Q: What does PET-OMat-S (machine-learned potential) give for ordered Sn0.125Ge0.125Si0.75 (P-42m) (+0.75% axial strain in the [110] direction)?
A: The lowest optical phonon frequency at Γ (imaginary shown as negative) is 81.73 cm^-1.

Task: estimate the TPSS result for ordered Sr0.5Ca0.5SnO3 (P4/mmm) (remark: doubtful: it includes the strain energy of another functional's geometry).
Answer: formation energy -2.21 eV atom⁻¹

Q: What does MS2 give for Ba2AlTaO6 (P4/mmm) (remark: doubtful)?
A: The CBM effective mass is 0.43 m_e.

Q: What does DFT (r2SCAN) give for Ta3WSi2 (C2)?
A: The density of states within about 0.4 eV of the Fermi energy is 0.575 states/eV per atom.

Task: estimate the LDA+U result for MnNi3F8 (P2/m).
Answer: max. atomic spin moment ms 4.627 Bohr magnetons

Q: What does HSE03 give for a sheet of Cr2F3Cl3?
A: The max. atomic spin moment ms is 2.910 Bohr magnetons.

Q: What does HSE06@PBE give for antifluorite Rb2S (Fm-3m) (at 2 GPa)?
A: The theoretical band gap is 3.21 eV.

Q: What does DFT-PBE give for BC7Cs (Amm2)?
A: The formation energy is -0.21 eV atom⁻¹.

Task: estimate the DFT (r2SCAN) result for Cd2Te3Zn (P3m1).
Answer: elastic tensor component C33 78.39 GPa, elastic tensor component C44 14.57 GPa, Poisson's ratio νH in the Hill approximation 0.327, aggregate compressional wave velocity VP 3.385 km/s, speed of sound (shear waves, polycrystal) 1.718 km/s and θD from elastic constants 179.1 K

Task: estimate the DFT-PBEsol result for MoN3W2 (P-6m2) (biaxially strained by +2% in the (0001) plane).
Answer: unit-cell parameter a 2.901 Å, unit-cell edge length c 8.474 Å, density 13.60 g/cm3, average nearest-neighbor distance 2.170 Å, distance from tungsten to the closest atom in its first coordination shell 2.149 Å and longest center-to-vertex distance in the W coordination polyhedron 2.195 Å

Task: estimate the DFT (LDA) result for Lu4PdGe8 (Pmm2).
Answer: V/N 18.7 Å³ per atom

Task: estimate the WC result for MgPd (P4/mmm).
Answer: density of states within about 0.2 eV of the Fermi energy 0.312 states/eV per atom and ΔE relative to the CsCl-type structure -5.18 meV per atom

Task: estimate the DFT-PBEsol result for MoTa (Cmmm) (remark: without LO-TO splitting).
Answer: top zone-centre optical mode 223 cm^-1

Task: estimate the r2SCAN+D3(BJ) result for ordered InTe0.5Se0.5 (Cm) (+3.38% shear deformation between [001] and [010]).
Answer: strain-induced change in total energy 2.520 meV per atom and τ 0.726 GPa

Task: estimate the DFT-PBE result for La2NiO6Si (P-1).
Answer: max. atomic spin moment ms 1.567 Bohr magnetons

Q: What does DFT-PBEsol give for NbO6Zr2 (I4/mmm) (+3.6% biaxial strain parallel to (110), zero out-of-plane strain)?
A: The density of states within about 0.2 eV of the Fermi energy is 0.564 states/eV per atom, the strain-induced change in total energy is 51.27 meV per atom and the mean biaxial stress (tension positive) is 20.16 GPa.